DFT results

At the r2SCAN meta-GGA level, In2Ga17 (R-3m) shows an In 5s partial density of states at the Fermi level per eV per In atom of 0.15, an In 5p partial density of states at the Fermi level per eV per In atom of 0.23, a Ga 4s partial density of states at the Fermi level per eV per Ga atom of 0.092 and a Ga 4p partial density of states at the Fermi level per eV per Ga atom of 0.28.
According to r2SCAN meta-GGA, MgAgIn (I4mm, #107) has an Ag 4d partial density of states at the Fermi level per eV per Ag atom of 0.051, an In 5s partial density of states at the Fermi level per eV per In atom of 0.095 and an In 5p partial density of states at the Fermi level per eV per In atom of 0.40.